Simulation summary

compound, system, functional, remark, result
gas-phase ligand exchange MoO2(acac)2 + SiH3N(CH3)2 → MoO2(N(CH3)2)(acac) + SiH3OC(CH3)(CHC(CH3)(O)), acac: acetylacetonate, PBE0-D3(BJ)//ωB97X-D3(BJ), not checked against measurements, "ΔH_TS (298 K, singlet, step 2 of 2, vs. separated reactants) 22.5 kJ mol⁻¹"
the gas-phase protolysis TaCp(CO)4 + HI → TaI(CO)4 + CpH, -, PW6B95-D3(BJ)//ωB97X-D3(BJ), "the same calculation in ωB97M-V missed its lab check on activation energies; DFT didn't confirm the whole path; part of the path wasn't followed, so the barrier may be higher", ΔH‡(298 K) from separated reactants on the singlet surface 127.0 kJ mol⁻¹
gas-phase protolysis Ru(C2H5)Cp(CO)2 + H2O2 → Ru(OOH)Cp(CO)2 + C2H6, -, PBE0-D3(BJ)//ωB97X-D3(BJ), the same calculation in ωB97M-V missed its lab check on activation energies, "ΔH_TS (298 K, singlet, step 1 of 2, vs. separated reactants) 151.9 kJ mol⁻¹"
gas-phase addition MoO2(acac)2 + BCl3 → MoO(BCl2O)(acac)2Cl, acac: acetylacetonate, PW6B95-D3(BJ)//ωB97X-D3(BJ), not checked against measurements, "ΔH_TS (298 K, singlet, step 1 of 2, vs. separated reactants) -10.1 kJ mol⁻¹"
gas-phase formation of W(OH)₄Br and HBr from W(OH)₃Br₂ and H₂O by protonolysis, -, r2SCAN-D4//ωB97X-D3(BJ), the same calculation in ωB97M-V missed its lab check on activation energies; strong spin-orbit coupling is left out, "transition-state enthalpy (298 K, doublet, step 2 of 2) relative to infinitely separated reactants -22.7 kJ mol⁻¹"
RuHF₄ + AlH₃ → RuH₂F₃ + AlH₂F (gas-phase ligand exchange), -, CCSD(T)//ωB97X-D3(BJ) (ωB97X-V for some structures), "not checked against measurements; the saddle lies below the separated products; part of the path wasn't followed, so the barrier may be higher; its basis overbinds saddles with such heavy atoms, so the barrier is probably too low", "transition-state enthalpy at 298 K (relative to the separated reactants, quartet path) -140.3 kJ/mol"
HfF₄ + BCl₃ → HfClF₃ + BCl₂F (gas-phase ligand exchange), -, CCSD(T)//ωB97X-D3(BJ), "not checked against measurements; its basis overbinds saddles with such heavy atoms, so the barrier is probably too low", "ΔH_TS (298 K, singlet, step 2 of 2, vs. separated reactants) -43.0 kJ mol⁻¹"
gas-phase ligand exchange Ru(CH3)Cp(CO)2 + Al(CH3)3 → Ru(CH3)2(CO)2 + Al(CH3)2Cp, -, r2SCAN-D4//ωB97X-D3(BJ), not checked against measurements, "ΔH_TS (298 K, singlet, step 1 of 2, vs. separated reactants) 91.4 kJ mol⁻¹"